Simulation summary

| crystal | space group | system | theory | remark | result | measured |
|---|---|---|---|---|---|---|
| ordered Ga0.5Al1.5O3 | R3, no. 146 | neutral interstitial Li, 40-atom cell, chemical potentials of the pure elements | PBE+D3(BJ) | doubtful: it includes the strain energy of another functional's geometry | defect formation energy 1.98 eV | - |
| Ni | Fm-3m | - | LDA | - | total magnetic moment per atom 0.65 μB/atom | saturation moment per atom 0.604 μB (fcc, 0 K) |
| intermetallic Rb3Bi | P63/mmc, no. 194 | - | WC | - | formation energy -0.46 eV per atom | - |
| Bi3Cl4O4Y | - | two-dimensional structure | MACE-MPA-0 (machine-learned potential) | doubtful: the cell and its end members may not have kept one structure | enthalpy of mixing from the two-dimensional end members BiOCl and YOCl of the same structure type 0.978 meV atom⁻¹ | - |
| (001)-oriented rock salt stannous selenide surface | Fm-3m, no. 225 | film thickness 12.0 Å | r²SCAN | - | average distance from each atom to its closest neighbor 2.711 Å; slab thickness d between the centres of the outermost atoms 9.149 Å; shortest nearest-neighbor distance 2.710 Å | - |
| bismuth sulphide | - | P dopant on a S site (3-fold site) in a sheet, dopant: P, 4.76% | GGA-PBEsol | - | thickness excluding van der Waals radii 6.730 Å; average distance from the impurity site to the 3 nearest atoms 2.699 Å; change in the in-plane area per atom -0.246 % | - |
| rutile TiO2 | P42/mnm | (110) surface, 16.2 Å film | r²SCAN | - | computed smallest direct gap 2.018 eV | bulk TiO2 (rutile, P42/mnm): smallest direct gap 3.2 eV |
| ordered Si0.75Ge0.25 | P-4m2, no. 115 | - | GFN1-xTB (tight binding) | - | volume per atom 22.6 Å³/atom | - |
| BrClOV | Imm2, no. 44 | two-dimensional structure, 2 monolayers | vdW-DF-C09 | doubtful | workfunction 5.51 eV | - |
| Nb2CN | Pmmn | (001) surface, 18.8 Å film | GGA-PBEsol | - | surface energy γ 2.18 J m⁻² | - |
| (100)-oriented B3N2P surface | Imm2, no. 44 | film thickness 5.5 Å | LDA | - | surface energy γ 1.46 J m⁻² | - |
| ordered Hf0.5Zr0.25Ti0.25S2 | P2/m, no. 10 | - | vdW-DF-C09 | doubtful: it includes the strain energy of another functional's geometry | formation energy -1.78 eV per atom | - |
| Ga3H2P3 | R3m, no. 160 | Ge dopant on a P site (site 3 of 3), 1/12 substitution | LDA | doubtful: the moment doesn't fit the electron count, so bands are partly filled on this k-mesh | total magnetization of the cell 0.538 Bohr magnetons; maximum atom-resolved spin moment 0.048 Bohr magnetons | - |
| (001)-oriented rock salt titanium(III) nitride surface | Fm-3m, no. 225 | film thickness 19.1 Å | WC | doubtful: it includes the strain energy of another functional's geometry | surface energy γ 1.54 J m⁻² | - |
| (110)-oriented ordered Zr0.5Ti0.5N surface | P4/mmm, no. 123 | film thickness 4.5 Å | GGA-PBE | - | surface energy γ 1.28 J m⁻² | - |
| theta-Al2Cu | I4/mcm, no. 140 | neutral Al vacancy, 24-atom host supercell | r²SCAN | - | near-Fermi-level density of states (DOS, window half-width ≈ 0.4 eV) 0.348 states/eV per atom | - |
| Cd2HgSeTe2 | P3m1, no. 156 | Bi dopant on a Se site, 1/4 substitution | LAK | - | maximum atom-resolved spin moment 0.254 Bohr magnetons | - |
| WZ indium monoarsenide | - | neutral In vacancy, 36-atom host supercell | GGA-PBEsol | - | average outward movement of the atoms coordinating the defect site -0.344 Å; maximum host-atom displacement Δr_max 0.434 Å | - |
| ordered AlTe0.5Se0.25S0.25 | - | two-dimensional structure | GGA-PBEsol | - | computed band gap 1.17 eV | - |
| CdLaNaP4Zn3 | Pm, no. 6 | - | GGA-PBEsol | - | harmonic mean of the directional hole effective masses 0.288 mₑ; energy relative to the composition-weighted average of NaLaCd4P4 and NaLaZn4P4 in their P2/m forms 21.79 meV atom⁻¹ | - |
| wolframite-type scandium orthotantalate | - | neutral Sc vacancy, 24-atom cell, chemical potentials of the pure elements | GGA-PBEsol | - | defect formation energy 14.73 eV | - |
| TaMoS4 (tantalum molybdenum sulfide) | P-6m2, no. 187 | As dopant on a S site (next to 3 Ta), dopant: As, 6.25% | optB88-vdW | - | near-Fermi-level density of states (DOS, window half-width ≈ 0.4 eV) 0.365 states/eV per atom | - |
| YPd2Sb2 | P4/nmm | (100) surface, 4.5 Å film | PET-MAD-S 1.6 (machine-learned potential) | - | surface energy γ 0.65 J m⁻² | - |
| ordered Sn0.5Ge0.5O2 | Pmn21, no. 31 | neutral Ge vacancy, 24-atom host supercell | GGA-PBEsol | - | average outward movement of the atoms coordinating the defect site 0.123 Å; maximum host-atom displacement Δr_max 0.315 Å | - |
| (0001)-oriented hexagonal chromium disilicide surface | - | film thickness 6.4 Å | PET-OMat-S (machine-learned potential) | - | surface energy γ 1.74 J m⁻² | - |
| delafossite CoO2Pt | - | Ag dopant on a Co site, 1/7 substitution | WC | doubtful: it includes the strain energy of another functional's geometry | ΔE_sub 4.42 eV | - |
| ordered CsPbCl1.5Br1.5 | Amm2, no. 38 | - | PET-MAD-S 1.6 (machine-learned potential) | - | volume per atom 37.8 Å³/atom | - |
| WMoTe4 | P-6m2 | - | GGA-PBE | doubtful: it includes the strain energy of another functional's geometry | formation energy -0.11 eV per atom | - |
| LaLuO3 | Pnma | (100) surface, 11.8 Å film | LDA | - | ionization potential 5.63 eV | - |
| ordered ZnS0.5Se0.5 | P-4m2, no. 115 | - | HSE06@PBE | - | computed max. energy gap near E_F 2.676 eV; computed energy gap between occupied and unoccupied states 2.676 eV | - |
| Au2InSb (gold indium antimonide) | P21/m, no. 11 | (010) slab, film thickness 8.6 Å | r²SCAN+SOC | doubtful: it includes the strain energy of another functional's geometry | surface energy γ 0.41 J m⁻² | - |
| intermetallic FePt2Ag | C2/m, no. 12 | - | GGA-PBE | - | total magnetic moment per atom 0.99 μB/atom | - |